First-principles data

| Compound | Space group | System | Functional | Electron work function [eV] |
|---|---|---|---|---|
| (100)-oriented CuZrSiP surface | P4/nmm | 5.3 Å thick | GGA-PBEsol | 4.69 |